Relaxed structures from a DFT study of Ti on Ga's site next to a vacancy of O in Ga2O3 (C2/m)

They can include metastable forms and reference structures, such as a clean host or a free molecule. Learned potentials proposed many of the starting structures, and made any amorphous part.

A periodic cell (Ga67O101Ti, charge +3), relaxed in HSE06:
169
Lattice="-3.3507 -4.5598 -11.2842 -1.3888 -12.1593 5.641 -10.8679 6.0797 -5.6454" pbc="T T T"
Ga -13.446 1.5 -15.267
O -13.121 -4.574 -13.465
O -13.079 -1.501 -13.504
O -13.028 1.533 -13.498
Ga -10.166 0.01 -12.96
Ga -10.13 -3.039 -12.931
O -9.127 -4.56 -12.626
O -9.152 -1.507 -12.64
Ga -13.449 -6.117 -12.38
Ga -13.424 -3.007 -12.372
Ga -13.418 0.031 -12.365
O -11.49 -6.024 -11.671
O -11.517 -3.068 -11.663
O -11.524 0.004 -11.684
O -5.45 -4.465 -11.65
O -7.414 -6.037 -10.963
O -13.506 -7.537 -10.925
O -13.556 -1.563 -10.913
O -13.566 -4.532 -10.84
Ga -11.67 -10.658 -10.251
Ga -11.637 -7.673 -10.269
Ti -11.727 -4.665 -10.288
Ga -11.701 -1.428 -10.332
Ga -5.55 -6.077 -10.233
Ga -5.335 -3.034 -10.187
Ga -11.669 1.54 -10.245
O -9.784 -4.587 -10.002
O -9.784 -1.501 -10.012
O -9.756 -7.554 -9.927
O -3.641 -6.05 -9.922
O -9.755 1.494 -9.927
Ga -8.772 -9.09 -9.639
Ga -8.715 -6.051 -9.636
Ga -8.755 -0.023 -9.627
O -12.019 -12.162 -9.085
O -12.022 -9.121 -9.091
O -5.906 -7.58 -9.084
O -11.993 -6.033 -9.079
O -5.894 -4.508 -9.117
O -11.697 -3.073 -9.052
Ga -9.629 -3.026 -9.078
O -5.909 -1.565 -9.113
O -12.03 0.004 -9.1
O -12.01 3.039 -9.084
O -8.282 -12.064 -7.922
O -8.317 -9.079 -7.866
O -8.329 -6.04 -7.856
O -8.395 -3.037 -7.792
O -8.333 -0.024 -7.843
Ga -5.456 -13.696 -7.282
Ga -5.452 -10.629 -7.296
Ga -11.565 -9.117 -7.311
Ga -5.448 -7.588 -7.306
Ga -5.44 -4.543 -7.317
Ga -5.449 -1.523 -7.317
Ga -11.578 0.005 -7.322
Ga -11.556 3.039 -7.31
Ga -11.563 -6.076 -7.248
Ga -11.639 -3.034 -7.147
O -4.432 -3.03 -7.061
O -10.581 -1.538 -7.062
O -4.487 -12.17 -6.982
O -10.565 -10.633 -7.036
O -4.462 -9.111 -7
O -10.577 -7.589 -7.043
O -4.454 -6.064 -7.038
O -10.578 -4.535 -7.044
O -10.581 1.512 -7.016
O -10.584 4.568 -6.999
Ga -8.641 -13.522 -6.849
Ga -8.665 -10.574 -6.705
Ga -8.661 -7.574 -6.706
Ga -2.518 -3.03 -6.703
Ga -8.674 1.516 -6.698
Ga -8.646 -4.568 -6.619
Ga -8.655 -1.499 -6.614
O -6.862 -13.771 -6
O -6.795 -10.652 -6.002
O -12.894 -9.118 -6.008
O -6.789 -7.587 -6.01
O -12.91 -6.061 -5.984
O -6.77 -4.549 -6.011
O -6.769 -1.526 -5.998
O -6.789 1.505 -5.989
O -8.825 -12.196 -5.317
O -8.84 -9.114 -5.294
O -8.837 -6.068 -5.288
O -2.691 -4.565 -5.3
O -2.689 -1.523 -5.307
O -8.84 -0.011 -5.26
O -8.832 3.037 -5.282
O -8.831 -3.038 -5.244
Ga -6.971 -12.159 -4.589
Ga -6.971 -9.117 -4.594
Ga -13.068 -7.602 -4.588
Ga -6.93 -6.091 -4.594
Ga -6.932 -3.049 -4.583
Ga -6.939 0.004 -4.584
Ga -6.953 3.032 -4.593
O -4.9 -15.183 -4.276
O -5.048 -12.186 -4.277
O -5.063 -9.122 -4.271
O -11.162 -7.601 -4.279
O -5.021 -6.099 -4.285
O -11.178 -4.565 -4.276
O -5.026 -3.069 -4.296
O -11.178 -1.534 -4.275
O -11.167 1.524 -4.264
O -5.022 -0.013 -4.236
Ga -4.045 -1.553 -4.05
Ga -3.961 -13.639 -3.965
Ga -10.182 -9.13 -3.989
Ga -4.054 -7.617 -3.98
Ga -10.177 -6.085 -3.984
Ga -4.027 -4.583 -4
Ga -10.186 -3.051 -3.974
Ga -10.199 -0.005 -3.978
Ga -10.185 3.049 -4.001
Ga -4.124 -10.643 -3.944
O -7.306 -10.654 -3.437
O -7.302 -7.602 -3.444
O -7.272 -4.572 -3.442
O -7.266 -1.518 -3.43
O -7.263 1.514 -3.413
O -3.536 -1.612 -2.28
O -3.528 -13.651 -2.2
O -3.567 -10.636 -2.198
O -9.72 -9.129 -2.213
O -3.54 -7.65 -2.219
O -9.712 -6.089 -2.216
O -3.565 -4.6 -2.226
O -9.717 -3.053 -2.206
O -3.661 1.527 -2.128
Ga -6.852 -10.651 -1.658
Ga -6.836 -7.606 -1.675
Ga -6.792 -4.577 -1.678
Ga -6.766 -1.521 -1.682
O -5.845 -12.166 -1.391
O -5.858 -9.133 -1.374
O -5.818 -6.103 -1.39
O -5.812 -3.049 -1.373
O -11.96 -4.554 -1.35
Ga -3.871 -0.146 -1.212
Ga -10.046 -7.614 -1.061
Ga -3.905 -6.113 -1.071
Ga -10.035 -4.585 -1.068
Ga -3.899 -3.106 -1.067
Ga -3.933 -12.157 -1.033
Ga -3.971 -9.129 -1.031
O -8.161 -7.61 -0.365
O -2.035 -6.094 -0.363
O -8.147 -4.547 -0.385
O -2.033 -3.024 -0.366
O -2.099 -9.13 -0.294
O -4.096 -7.597 0.342
O -10.185 -6.076 0.34
O -4.115 -10.65 0.384
O -4.079 -4.554 0.351
Ga -2.203 -4.554 1.046
Ga -2.236 -10.65 1.095
Ga -2.233 -7.589 1.088
O -6.425 -6.04 1.345
O -6.421 -9.109 1.403
Ga -5.455 -7.563 1.597
Ga -5.452 -10.637 1.678
O -2.579 -12.166 2.234
O -2.591 -9.123 2.242
O -2.544 -6.066 2.212
Ga -2.073 -12.153 3.994

A periodic cell (Ga67O101Ti, charge +1), relaxed in HSE06:
169
Lattice="-3.3507 -4.5598 -11.2842 -1.3888 -12.1593 5.641 -10.8679 6.0797 -5.6454" pbc="T T T"
Ga -13.523 1.519 -15.268
O -13.083 -4.565 -13.483
O -13.062 -1.525 -13.489
O -13.059 1.519 -13.495
Ga -10.179 0.011 -12.958
Ga -10.15 -3.043 -12.948
O -9.181 -4.575 -12.633
O -9.185 -1.51 -12.646
Ga -13.424 -6.083 -12.334
Ga -13.414 -3.039 -12.338
Ga -13.4 -0.001 -12.336
O -11.512 -0.006 -11.656
O -11.512 -6.062 -11.641
O -5.447 -4.518 -11.642
O -11.502 -3.074 -11.648
O -13.56 -7.579 -10.911
O -7.443 -6.076 -10.935
O -13.557 -4.565 -10.899
O -13.535 -1.546 -10.912
Ga -11.674 -7.628 -10.273
Ga -11.631 -1.491 -10.261
Ga -11.688 -10.643 -10.246
Ga -5.556 -6.094 -10.227
Ti -11.615 -4.539 -10.174
Ga -5.557 -3.042 -10.205
Ga -11.684 1.528 -10.236
O -9.778 -7.578 -9.918
O -3.646 -6.079 -9.914
O -9.771 -4.533 -9.921
O -9.75 -1.572 -9.912
O -9.775 1.513 -9.922
Ga -8.461 -3.008 -9.796
Ga -8.789 -9.105 -9.627
Ga -8.768 -6.068 -9.628
Ga -8.811 -0.025 -9.629
O -12.025 -12.159 -9.086
O -12.023 -9.11 -9.09
O -5.902 -7.604 -9.075
O -11.982 -6.029 -9.077
O -5.882 -4.574 -9.071
O -12.006 -3.084 -9.07
O -5.894 -1.512 -9.072
O -12.01 -0.007 -9.086
O -12.026 3.041 -9.079
O -8.319 -12.116 -7.877
O -8.332 -9.098 -7.853
O -8.33 -6.071 -7.859
O -8.342 -3.039 -7.885
O -8.329 0.006 -7.857
Ga -5.46 -13.683 -7.291
Ga -5.447 -10.639 -7.301
Ga -11.575 -9.117 -7.312
Ga -5.44 -7.602 -7.301
Ga -11.563 -6.079 -7.256
Ga -5.424 -4.565 -7.29
Ga -11.544 -3.03 -7.259
Ga -5.436 -1.52 -7.293
Ga -11.573 0.009 -7.304
Ga -11.569 3.046 -7.303
O -4.473 -12.166 -6.995
O -10.58 -10.632 -7.028
O -4.454 -9.123 -7.005
O -10.584 -7.597 -7.029
O -4.44 -6.089 -7.009
O -10.578 -4.56 -7.014
O -4.441 -3.038 -7.021
O -10.584 -1.508 -7.012
O -10.586 1.526 -7.014
O -10.596 4.573 -7.003
Ga -8.67 -13.591 -6.749
Ga -8.674 -10.603 -6.691
Ga -8.669 -7.582 -6.688
Ga -8.651 -4.534 -6.726
Ga -2.53 -3.039 -6.695
Ga -8.66 -1.533 -6.734
Ga -8.673 1.516 -6.69
O -6.843 -13.72 -6.001
O -6.79 -10.641 -6.004
O -12.909 -9.118 -6.009
O -6.783 -7.598 -6.008
O -12.918 -6.076 -5.995
O -6.776 -4.562 -6.01
O -6.78 -1.519 -6.005
O -6.781 1.522 -5.999
O -8.842 -12.158 -5.292
O -8.838 -9.114 -5.283
O -8.835 -6.079 -5.292
O -2.697 -4.568 -5.281
O -8.834 -3.04 -5.289
O -2.702 -1.522 -5.287
O -8.833 0.003 -5.282
O -8.833 3.043 -5.279
Ga -6.966 -12.145 -4.585
Ga -6.949 -9.111 -4.595
Ga -13.078 -7.598 -4.586
Ga -6.947 -6.08 -4.603
Ga -6.953 -3.044 -4.605
Ga -6.954 -0.002 -4.601
Ga -6.948 3.037 -4.599
O -5.037 -15.199 -4.272
O -5.048 -12.165 -4.277
O -5.035 -9.118 -4.273
O -11.166 -7.598 -4.275
O -5.028 -6.091 -4.277
O -11.167 -4.561 -4.264
O -5.038 -3.053 -4.28
O -11.166 -1.526 -4.263
O -11.164 1.518 -4.266
O -5.034 -0.003 -4.248
Ga -4.05 -13.678 -3.979
Ga -4.068 -10.644 -3.979
Ga -10.181 -9.125 -3.982
Ga -4.033 -7.605 -3.986
Ga -10.169 -6.081 -3.988
Ga -4.045 -4.57 -3.988
Ga -10.168 -3.043 -3.984
Ga -4.053 -1.535 -4.008
Ga -10.174 -0.004 -3.986
Ga -10.174 3.038 -3.982
O -7.288 -10.631 -3.434
O -7.292 -7.597 -3.441
O -7.29 -4.563 -3.444
O -7.288 -1.523 -3.439
O -7.273 1.518 -3.429
O -3.574 -13.671 -2.211
O -3.586 -10.645 -2.207
O -9.73 -9.118 -2.206
O -3.57 -7.614 -2.212
O -9.725 -6.081 -2.209
O -3.582 -4.577 -2.213
O -9.723 -3.038 -2.202
O -3.577 -1.56 -2.232
O -3.652 1.522 -2.145
Ga -6.832 -10.637 -1.658
Ga -6.832 -7.602 -1.668
Ga -6.823 -4.57 -1.675
Ga -6.828 -1.533 -1.672
O -5.841 -12.157 -1.366
O -5.841 -9.119 -1.369
O -5.836 -6.087 -1.379
O -11.981 -4.553 -1.356
O -5.839 -3.048 -1.374
Ga -10.063 -7.601 -1.051
Ga -3.924 -6.095 -1.055
Ga -10.062 -4.565 -1.059
Ga -3.926 -3.076 -1.052
Ga -3.924 -0.081 -1.107
Ga -3.935 -12.159 -1.042
Ga -3.931 -9.124 -1.048
O -2.043 -9.124 -0.353
O -8.171 -7.598 -0.366
O -2.044 -6.079 -0.359
O -8.169 -4.555 -0.376
O -2.046 -3.033 -0.36
O -4.099 -10.639 0.377
O -4.09 -7.6 0.352
O -10.222 -6.071 0.357
O -4.095 -4.557 0.36
Ga -2.213 -10.636 1.063
Ga -2.208 -7.599 1.057
Ga -2.205 -4.565 1.05
O -6.42 -9.115 1.39
O -6.428 -6.063 1.359
Ga -5.44 -7.582 1.631
Ga -5.441 -10.639 1.675
O -2.568 -12.155 2.22
O -2.57 -9.119 2.22
O -2.55 -6.08 2.208
Ga -2.101 -12.149 3.992

A periodic cell (Ga67O101Ti, charge +2, net moment 1 μB), relaxed in HSE06:
169
Lattice="-3.3507 -4.5598 -11.2842 -1.3888 -12.1593 5.641 -10.8679 6.0797 -5.6454" pbc="T T T"
Ga -13.518 1.523 -15.268
O -13.042 -4.566 -13.491
O -13.072 -1.513 -13.495
O -13.033 1.54 -13.498
Ga -10.158 0.033 -12.953
Ga -10.158 -3.019 -12.949
O -9.185 -4.549 -12.652
O -9.176 -1.491 -12.659
Ga -13.412 -6.076 -12.337
Ga -13.361 -3.046 -12.336
Ga -13.356 0.018 -12.337
O -11.511 -6.082 -11.647
O -5.392 -4.565 -11.647
O -11.497 -3.035 -11.645
O -11.492 0.016 -11.649
O -13.583 -7.6 -10.93
O -7.438 -6.088 -10.929
O -13.55 -4.57 -10.92
O -7.439 -3.04 -10.927
O -13.546 -1.517 -10.926
Ga -11.678 -10.646 -10.263
Ga -11.701 -7.598 -10.289
Ga -5.544 -6.079 -10.261
Ga -11.671 -4.554 -10.251
Ga -5.563 -3.056 -10.232
Ga -11.668 -1.525 -10.228
Ga -11.668 1.513 -10.228
O -9.797 -7.603 -9.891
O -3.637 -6.079 -9.911
O -9.765 -4.561 -9.9
O -9.758 -1.523 -9.909
O -9.751 1.525 -9.932
Ga -8.8 -9.119 -9.687
Ga -8.802 -6.086 -9.688
Ga -8.77 -3.04 -9.623
Ga -8.782 -0.002 -9.613
O -12.008 -12.143 -9.085
O -12.011 -9.1 -9.101
O -5.895 -7.6 -9.091
O -12.012 -6.102 -9.093
O -5.924 -4.583 -9.073
O -12.008 -3.055 -9.075
O -5.916 -1.537 -9.077
O -12.004 -0.004 -9.077
O -11.99 3.041 -9.085
O -8.336 -12.133 -7.847
O -8.44 -9.029 -7.845
O -8.446 -6.17 -7.844
O -8.34 -3.064 -7.838
O -8.321 -0.003 -7.844
Ga -5.244 -7.597 -7.396
Ga -5.44 -13.675 -7.302
Ga -5.437 -10.637 -7.306
Ga -11.645 -9.083 -7.332
Ga -11.645 -6.117 -7.324
Ga -5.444 -4.564 -7.305
Ga -11.562 -3.069 -7.3
Ga -5.454 -1.529 -7.303
Ga -11.553 -0.015 -7.299
Ga -11.553 3.033 -7.304
O -4.458 -12.153 -7.009
O -10.584 -10.562 -7.022
O -4.403 -9.147 -7.007
O -4.4 -6.047 -7.012
O -10.592 -4.633 -7.013
O -4.466 -3.047 -7.011
O -10.576 -1.546 -7.009
O -10.569 1.512 -7.016
O -10.568 4.56 -7.041
Ga -8.659 -13.682 -6.7
Ga -8.691 -10.668 -6.659
Ti -8.389 -7.599 -6.663
Ga -8.699 -4.529 -6.654
Ga -2.558 -3.035 -6.69
Ga -8.67 -1.514 -6.688
Ga -8.663 1.523 -6.694
O -6.674 -7.595 -6.119
O -6.787 -13.665 -6.005
O -6.803 -10.583 -6.015
O -12.91 -9.097 -6.006
O -12.919 -6.097 -6.005
O -6.807 -4.615 -6.014
O -6.792 -1.538 -6.003
O -6.785 1.524 -6.002
O -8.831 -12.135 -5.279
O -8.817 -9.05 -5.297
O -8.821 -6.145 -5.296
O -2.679 -4.546 -5.28
O -8.839 -3.062 -5.272
O -2.714 -1.523 -5.279
O -8.83 -0.001 -5.28
O -8.819 3.051 -5.294
Ga -6.946 -12.191 -4.586
Ga -13.092 -7.598 -4.593
Ga -6.948 -3.01 -4.589
Ga -6.954 0.016 -4.587
Ga -6.934 3.047 -4.595
Ga -6.897 -9.188 -4.524
Ga -6.898 -6.014 -4.527
O -11.132 -7.597 -4.437
O -5.045 -15.206 -4.267
O -5.042 -12.156 -4.274
O -5.008 -9.128 -4.283
O -5.008 -6.076 -4.285
O -11.155 -4.558 -4.288
O -5.041 -3.048 -4.274
O -11.166 -1.509 -4.264
O -5.043 0.005 -4.274
O -11.155 1.528 -4.263
Ga -4.058 -13.684 -3.985
Ga -4.022 -10.654 -3.98
Ga -10.183 -9.108 -3.987
Ga -4.018 -7.602 -3.989
Ga -10.19 -6.08 -3.987
Ga -4.021 -4.55 -3.988
Ga -10.186 -3.03 -3.97
Ga -4.063 -1.517 -3.987
Ga -10.167 0.005 -3.977
Ga -10.151 3.044 -3.995
O -7.229 -7.599 -3.485
O -7.3 -10.667 -3.422
O -7.296 -4.533 -3.425
O -7.289 -1.508 -3.436
O -7.284 1.538 -3.433
O -3.592 -13.68 -2.209
O -3.576 -10.654 -2.205
O -9.71 -9.109 -2.226
O -3.581 -7.606 -2.212
O -9.716 -6.086 -2.226
O -3.579 -4.56 -2.212
O -9.718 -3.039 -2.203
O -3.586 -1.516 -2.217
O -3.579 1.525 -2.214
Ga -6.814 -7.599 -1.673
Ga -6.819 -4.545 -1.651
Ga -6.824 -1.505 -1.667
Ga -6.829 -10.649 -1.641
O -5.852 -12.172 -1.375
O -5.836 -9.125 -1.4
O -5.836 -6.073 -1.394
O -11.973 -4.558 -1.379
O -5.836 -3.027 -1.359
Ga -3.919 -9.126 -1.053
Ga -10.051 -7.598 -1.05
Ga -3.918 -6.086 -1.063
Ga -10.068 -4.562 -1.058
Ga -3.916 -3.037 -1.069
Ga -3.924 0.005 -1.063
Ga -3.952 -12.166 -1.045
O -2.035 -9.132 -0.36
O -8.159 -7.593 -0.382
O -2.035 -6.079 -0.362
O -8.17 -4.561 -0.37
O -2.034 -3.039 -0.371
O -4.09 -10.648 0.357
O -4.087 -7.598 0.352
O -10.216 -6.074 0.352
O -4.088 -4.554 0.352
Ga -2.191 -4.564 1.024
Ga -2.209 -10.626 1.055
Ga -2.207 -7.591 1.05
O -6.412 -9.115 1.361
O -6.416 -6.081 1.37
Ga -5.434 -10.64 1.654
Ga -5.421 -7.601 1.653
O -2.52 -12.16 2.2
O -2.549 -9.11 2.207
O -2.568 -6.06 2.21
Ga -2.087 -12.16 3.982

A periodic cell (Ga67O101Ti, net moment 1 μB), relaxed in HSE06:
169
Lattice="-3.3507 -4.5598 -11.2842 -1.3888 -12.1593 5.641 -10.8679 6.0797 -5.6454" pbc="T T T"
Ga -13.523 1.524 -15.269
O -13.056 -4.562 -13.494
O -13.067 -1.518 -13.493
O -13.065 1.521 -13.499
Ga -10.172 -3 -12.947
Ga -10.166 0.091 -12.947
O -9.191 -4.535 -12.665
O -9.197 -1.466 -12.663
Ga -13.407 -6.079 -12.335
Ga -13.388 -3.043 -12.333
Ga -13.388 0.007 -12.335
O -11.514 -6.081 -11.654
O -5.392 -4.56 -11.653
O -11.508 0.015 -11.652
O -11.512 -3.032 -11.649
O -13.58 -7.598 -10.935
O -7.437 -6.08 -10.93
O -13.563 -4.566 -10.925
O -7.443 -3.036 -10.927
O -13.56 -1.52 -10.925
Ga -11.668 1.526 -10.257
Ga -11.687 -10.625 -10.226
Ga -11.694 -7.601 -10.247
Ga -5.549 -6.079 -10.244
Ga -11.684 -4.577 -10.223
Ga -5.557 -3.039 -10.243
Ga -11.675 -1.527 -10.237
O -9.769 -7.612 -9.888
O -3.641 -6.077 -9.918
O -9.767 -4.559 -9.929
O -9.764 -1.524 -9.917
O -9.76 1.517 -9.915
Ga -8.782 -9.143 -9.653
Ga -8.794 -6.079 -9.665
Ga -8.781 -3.043 -9.625
Ga -8.782 -0.004 -9.623
O -12.016 -12.144 -9.08
O -12.01 -9.108 -9.084
O -5.892 -7.597 -9.077
O -12 -6.096 -9.079
O -5.902 -4.563 -9.081
O -12.01 -3.056 -9.079
O -5.9 -1.519 -9.083
O -12.008 -0.004 -9.088
O -11.999 3.041 -9.086
O -8.337 -12.16 -7.857
O -8.324 -9.161 -7.881
O -8.39 -6.085 -7.861
O -8.344 -3.053 -7.846
O -8.332 -0.008 -7.848
Ga -5.442 -10.641 -7.309
Ga -11.495 -8.883 -7.3
Ga -5.386 -7.601 -7.313
Ga -11.491 -6.321 -7.291
Ga -5.431 -4.554 -7.307
Ga -11.557 -3.131 -7.304
Ga -5.432 -1.518 -7.307
Ga -11.557 -0.039 -7.312
Ga -11.558 3.023 -7.309
O -4.454 -12.16 -7.02
O -10.588 -10.523 -7.025
O -4.432 -9.133 -7.018
O -4.432 -6.068 -7.019
O -10.592 -4.675 -7.013
O -4.442 -3.037 -7.019
O -10.586 -1.574 -7.019
O -10.579 1.496 -7.014
O -10.574 4.551 -7.027
Ga -8.676 -13.676 -6.697
Ga -8.685 -10.653 -6.701
Ti -8.609 -7.588 -6.693
Ga -8.695 -4.541 -6.664
Ga -2.517 -3.038 -6.698
Ga -8.675 -1.523 -6.692
Ga -8.668 1.516 -6.691
O -6.784 -13.674 -6.013
O -6.787 -10.627 -6.01
O -12.898 -9.109 -6.011
O -6.719 -7.586 -6.004
O -12.901 -6.089 -6.01
O -6.784 -4.563 -6.02
O -6.781 -1.524 -6.013
O -6.782 1.519 -6.011
O -8.834 -12.149 -5.288
O -8.833 -9.105 -5.284
O -8.808 -6.05 -5.252
O -2.692 -4.556 -5.283
O -8.835 -3.039 -5.279
O -2.707 -1.52 -5.286
O -8.832 -0.001 -5.282
O -8.829 3.043 -5.282
Ga -6.944 -12.159 -4.602
Ga -6.923 -9.126 -4.584
Ga -13.074 -7.601 -4.62
Ga -6.92 -6.063 -4.58
Ga -6.936 -3.031 -4.603
Ga -6.944 0.009 -4.598
Ga -6.942 3.051 -4.593
O -11.126 -7.593 -4.362
O -5.038 -15.199 -4.276
O -5.035 -12.156 -4.279
O -5.019 -9.12 -4.275
O -5.015 -6.073 -4.27
O -11.156 -4.551 -4.269
O -5.028 -3.039 -4.275
O -11.159 -1.513 -4.273
O -5.034 0.002 -4.276
O -11.158 1.526 -4.272
Ga -4.049 -13.678 -3.988
Ga -4.037 -10.643 -3.984
Ga -10.175 -9.121 -3.981
Ga -4.033 -7.598 -3.984
Ga -10.171 -6.067 -3.979
Ga -4.028 -4.552 -3.988
Ga -10.176 -3.031 -3.977
Ga -4.043 -1.516 -3.991
Ga -10.171 0.006 -3.981
Ga -10.168 3.044 -3.983
O -7.284 -10.639 -3.439
O -7.271 -7.599 -3.443
O -7.267 -4.544 -3.436
O -7.279 -1.513 -3.444
O -7.281 1.532 -3.439
O -3.59 -13.677 -2.217
O -3.592 -10.637 -2.211
O -9.724 -9.119 -2.21
O -3.582 -7.6 -2.209
O -9.72 -6.083 -2.208
O -3.579 -4.554 -2.212
O -9.714 -3.038 -2.208
O -3.588 -1.514 -2.214
O -3.592 1.526 -2.212
Ga -6.822 -10.639 -1.661
Ga -6.825 -7.594 -1.66
Ga -6.819 -4.546 -1.66
Ga -6.825 -1.5 -1.669
O -5.833 -12.158 -1.378
O -5.838 -9.116 -1.378
O -5.833 -6.072 -1.384
O -11.97 -4.563 -1.377
O -5.836 -3.023 -1.362
Ga -3.909 -12.159 -1.056
Ga -3.922 -9.122 -1.052
Ga -3.918 -6.08 -1.058
Ga -10.058 -4.559 -1.051
Ga -3.919 -3.036 -1.06
Ga -3.927 0.006 -1.059
Ga -10.053 -7.599 -1.043
O -2.034 -9.134 -0.366
O -8.17 -7.6 -0.368
O -2.034 -6.086 -0.368
O -8.168 -4.556 -0.373
O -2.035 -3.039 -0.366
O -4.083 -4.56 0.349
O -4.09 -10.641 0.357
O -4.086 -7.602 0.355
O -10.221 -6.075 0.358
Ga -2.196 -10.65 1.028
Ga -2.2 -7.605 1.039
Ga -2.199 -4.561 1.04
O -6.419 -6.094 1.343
O -6.419 -9.123 1.361
Ga -5.43 -7.608 1.649
Ga -5.43 -10.641 1.651
O -2.528 -12.167 2.2
O -2.542 -9.124 2.196
O -2.541 -6.08 2.198
Ga -2.084 -12.166 3.975
Ga -2.09 -9.123 3.972
